{"compound": "the aqueous cleavage of the Ge-O bond of GeH2(GeH3)-OH (a cluster model of germanium) by H3PO4", "system": "3 further explicit waters, etchant at 1 mol/L, associative path", "method": "LC-ωPBE-D3(BJ)/SMD//B3LYP-D4", "remark": "this method missed its lab check", "relative Gibbs energy of the pre-reactive complex (25 °C, separated reactants as zero) [kJ mol⁻¹]": 17.3, "activation free energy ΔG‡ from the isolated reactants to TS1 at 25 °C (H transfer with formation of the Ge-O bond) [kJ mol⁻¹]": 45.9, "G(adduct intermediate) − G(separated reactants) at 25 °C [kJ mol⁻¹]": 12.0, "product-complex free energy at 25 °C, referenced to the free reactants [kJ mol⁻¹]": -2.1}
{"compound": "isolated system of one neutral hydrogen atom and one neutral nickel atom", "system": "most stable electronic state found, E = 0 for the dissociated atoms", "method": "scalar-relativistic CCSD(T)", "remark": "not checked against measurements; less sure, as one determinant describes the pair poorly", "interatomic potential at 1.1 Å [eV]": -0.952, "interatomic potential at 1.2 Å [eV]": -1.758}